We ran r2SCAN meta-GGA on TaNb₅N₆ (space group Cm, no. 8) and found that its mass density is 9.294 g cm⁻³, its average distance from each atom to its closest neighbor is 2.215 angstrom, its length of lattice vector a is 10.70 angstrom, its b-axis length is 2.904 angstrom, its length of lattice vector c is 8.715 angstrom and its interaxial angle β in the conventional cell is 105.8 °.